Simulation summary

With r²SCAN, we obtain for trigonal Sr₃Ga₃Ge₂TaO₁₄ (P321) a density of 5.42 g/cm³, a decomposition energy (negative if stable) of -19 meV atom⁻¹ and an E_coh per atom of 5.58 eV per atom.
Calculations on Ce2Fe12P7 (P-6) with r²SCAN yield a density of 7.40 g/cm³, a decomposition energy (negative if stable) of 38 meV atom⁻¹, an E_coh per atom of 4.71 eV per atom and a density of states at the Fermi energy of 0.25 per eV per atom.
Calculations on cubic Y₆In₂O (Fm3̄m) with GGA-PBEsol yield a density of 5.92 g/cm³, a decomposition energy (negative if stable) of 39 meV atom⁻¹ and a density of states at the Fermi energy of 0.70 per eV per atom.
With r²SCAN, we obtain for monoclinic K₁.₅Na₀.₅CrO₄ a density of 2.82 g/cm³, a decomposition energy (negative if stable) of -11 meV atom⁻¹ and an E_coh per atom of 4.52 eV per atom. Measurements on K1.5Na0.5CrO4 (hexagonal, P-3m1) find a density of 2.767 g/cm³.
With r²SCAN, we obtain for tetragonal V₃Mo₅ (P4/mmm) a density of 8.97 g/cm³, a decomposition energy (negative if stable) of 3 meV atom⁻¹, an E_coh per atom of 5.38 eV per atom and a density of states at the Fermi energy of 0.54 per eV per atom.
Calculations on orthorhombic SmAlO₃ (samarium orthoaluminate) (Pnma) with PBE0 yield a density of 7.18 g/cm³ and a decomposition energy (negative if stable) of -23 meV atom⁻¹. Experimentally, it has a density of 7.161 g/cm³ (perovskite, from unit-cell volume).
With r²SCAN+rVV10, we obtain for cubic In₈BiAs₇ (F4̄3m) a density of 5.86 g/cm³, a decomposition energy (negative if stable) of 24 meV atom⁻¹, an E_coh per atom of 3.12 eV per atom and a density of states at the Fermi energy of 0.00 per eV per atom.
Calculations on trigonal IrTe₂ (iridium ditelluride) (P3̄m1) with vdW-DF3-opt2 yield a density of 10.13 g/cm³, a decomposition energy (negative if stable) of 25 meV atom⁻¹ and a density of states at the Fermi energy of 0.60 per eV per atom. In the lab, it shows a density of 10.3 g/cm³ (X-ray density).
Calculations on tetragonal AgIn₂AsS₂ (I4̄m2) with r²SCAN yield a density of 5.09 g/cm³, a decomposition energy (negative if stable) of 33 meV atom⁻¹ and an E_coh per atom of 3.23 eV per atom.
With r²SCAN, we obtain for Li8Cd3 (R-3m) a density of 3.24 g/cm³, a decomposition energy (negative if stable) of 1 meV atom⁻¹, an E_coh per atom of 1.62 eV per atom and a density of states at the Fermi energy of 0.41 per eV per atom.
Calculations on tetragonal ZrTe₄ (P4/mcc) with optB86b-vdW yield a density of 6.48 g/cm³, a decomposition energy (negative if stable) of 8 meV atom⁻¹ and a density of states at the Fermi energy of 0.28 per eV per atom.
Calculations on orthorhombic TlNbB₂O₆ (Pna2₁) with r²SCAN yield a density of 5.03 g/cm³, a decomposition energy (negative if stable) of -4 meV atom⁻¹ and an E_coh per atom of 6.27 eV per atom.